Hf1 P3 Y2 in I4/mmm, tetragonal, (001) slab, 16.3 Å slab / HSE03 / work function 2.96 eV
F8 Ni2 Pt1 in C2/m, monoclinic, (001) slab, 8.3 Å slab / HISS (remark: not the ground state) / largest spin moment on one atom 1.804 μB
C40 TaGe2 in P6422, hexagonal, (0001) slab, 9.0 Å slab / r2SCAN / mean distance to the nearest neighbour 2.565 Å / distance between the film's outermost nuclei 7.496 Å / shortest distance between two atoms 2.533 Å
FrAlGe in P4/nmm / HSE06 / calculated band gap 0.00 eV
Co1 Ir12 Ni2 in I4/m, tetragonal / PBEsol / net moment 0.13 μB/atom
As1 Se2 in C2/m, monoclinic, nanosheet, 3-layer / HSE06+D3 / mean distance to the nearest neighbour 2.360 Å / height between the outermost atoms 13.50 Å / mean spacing of the layers 5.245 Å
Al1 Fe5 Si4 in P4/mmm, tetragonal / MACE-MPA-0 (machine-learned potential) / bulk modulus 293 GPa
Al4 Ga1 N5 in I-4, tetragonal / LDA (remark: doubtful) / mean electron mass 0.37 m_e
BaCrS2 in P4/nmm, Al substituting for Cr, 1 in 8 / r2SCAN+rVV10 / substitution energy -0.28 eV
Ag3 La1 Zn2 in P6/mmm, hexagonal / r2SCAN+SOC / density of states within about 0.4 eV of the Fermi level 0.535 states/eV per atom
F6 Ni2 Sr1 in C2/m, monoclinic / r2SCAN / largest spin moment on one atom 1.757 μB / median energy of the optical transitions 13.90 eV
Al1 La1 Pt4 Zn2 in R-3m, rhombohedral / HSE06 / calculated band gap 0.00 eV
TiWO5 in Cm, (010) surface, 5.7 Å film / PBEsol / ionization energy 7.00 eV
Cd3S2Te in P63mc, (10-10) surface, 7.4 Å film / HSE06 / ionization energy 5.62 eV
Co1 Cr2 Rh4 V1 in I4/mmm, tetragonal / r2SCAN (remark: doubtful: it includes the strain energy of another functional's geometry) / energy of formation -0.05 eV/atom
Cr1 Mn4 W1 in F-43m, cubic, neutral Cr-on-W antisite, supercell of 24 atoms / PBEsol+DMFT / largest lasting moment of a d shell in the paramagnet 0.858 μB / largest instantaneous moment of a d shell 2.309 μB
Cd1 Pb2 S2 Se1 in P1, triclinic, (010) slab, 4.2 Å slab / PBEsol / electron affinity 3.49 eV
B4 Ir4 La1 in P42/n, tetragonal, neutral Ir-site vacancy, 36-site supercell, all Δμ = 0 relative to the elemental phases / HSE06 (remark: doubtful: it includes the strain energy of another functional's geometry) / defect formation energy 3.01 eV
Sr2Ag4GaSn3 in C222, Sb substituting for Sn (4-fold site), 1 in 9 / r2SCAN / density of states within about 0.4 eV of the Fermi level 0.419 states/eV per atom
Al3 Cu2 Rh1 Zr3 in P-62m, hexagonal / HSE06 / density of states within about 0.4 eV of the Fermi level 0.545 states/eV per atom / shear modulus (Hill average) 66.24 GPa / Young's modulus (Hill average) 170.9 GPa / elastic constant C11 210.9 GPa / elastic constant C12 91.24 GPa / elastic constant C13 109.6 GPa
Cs1 O6 Te2 in Fd-3m, cubic, neutral Xe interstitial, supercell of 36 atoms / HSE06 (remark: doubtful: the cells may differ in a second way, such as a distortion that only some of them made, so their differences needn't come from the stated change) / density of states within about 0.4 eV of the Fermi level 0.001 states/eV per atom
C1 Mg1 N2 in P63/mmc, hexagonal, Sb incorporated on the Mg sublattice, 1/18 substitution / DD-RSH-CAM / calculated gap between filled and empty levels 2.651 eV / net spin moment of the cell 1 μB / largest spin moment on one atom 0.314 μB
AgCuIn4 in Fmmm, Pt substituting for Cu, 1 in 4 / OFR2 (remark: doubtful: it includes the strain energy of another functional's geometry) / substitution energy -1.42 eV
Ga2 Ni1 Rh3 in P4/mmm, tetragonal, (110) slab, 6.3 Å slab / r2SCAN / mean distance to the nearest neighbour 2.514 Å / distance between the film's outermost nuclei 4.473 Å / shortest distance between two atoms 2.475 Å